Q: What does HSE06 give for the cesium lead cadmium selenide Cs2PbCd2Se4 in C2/m?
A: The formation enthalpy is -0.94 eV atom⁻¹.